Task: estimate the r²SCAN result for Nb5W5Mo2 (C2/m).
Answer: formation energy per atom -0.1 eV/atom

Q: What does r²SCAN give for Mg2Zr2Zn (#139)?
A: The formation energy per atom is -0.1 eV/atom.

Q: What does r2SCAN+rVV10 give for Ac3AlS6 (Cmc21)?
A: The formation energy per atom is -2.3 eV/atom.

Task: estimate the r2SCAN+rVV10 result for La4Te7 (#111).
Answer: formation energy per atom -1.7 eV/atom

Q: What does r²SCAN give for Na2Pu2O7 (#12)?
A: The formation energy per atom is -2.6 eV/atom.

Task: estimate the r2SCAN+rVV10 result for RbLiCe2S4 (#63).
Answer: formation energy per atom -2.1 eV/atom

Task: estimate the r²SCAN result for YRh2In (P4/mmm).
Answer: formation energy per atom -0.8 eV/atom

Q: What does r²SCAN give for Sr3Ca4Sn3N2 (#65)?
A: The formation energy per atom is -0.9 eV/atom.

Task: estimate the r²SCAN result for Mg3AlSb3 (#62).
Answer: formation energy per atom -0.3 eV/atom

Task: estimate the r2SCAN+U result for Sr2NbMoO6 (#14).
Answer: formation energy per atom -3.0 eV/atom

Q: What does r²SCAN give for CsRb14Tl27 (#189)?
A: The formation energy per atom is -0.2 eV/atom.

Q: What does r²SCAN give for Zr3Pd12Al (#123)?
A: The formation energy per atom is -0.8 eV/atom.

Q: What does r²SCAN give for Li4Tm3YSe8 (#166)?
A: The formation energy per atom is -2.0 eV/atom.

Task: estimate the r²SCAN result for Ta4CN3 (#221).
Answer: formation energy per atom -0.9 eV/atom

Q: What does r2SCAN+U+rVV10 give for MnIn6Cl8 (#148)?
A: The formation energy per atom is -1.1 eV/atom.

Task: estimate the r²SCAN result for Zr3PdAl3Si2 (#189).
Answer: formation energy per atom -0.8 eV/atom